Computed values

Calculations on ScAg4 (I4/m) with r²SCAN yield a formation energy of -0.19 eV/atom.